Formula; Space group; System; Theory; Result
Zn3Se2Te; C222; neutral zinc vacancy (next to 3 Se and 1 Te), calculated in a cell of 24 atoms; r2SCAN+SOC; "computed maximum gap around the Fermi energy 1.480 eV; computed energy separation between the highest filled and lowest empty states 0.000 eV"
Hf3Ti2In; -; thin film exposing the (010) face, ~13 Å thick ({110} of the parent tetragonal lattice), outermost Ti replaced by Mn; DFT-r2SCAN; net magnetization 0.50 Bohr magnetons per atom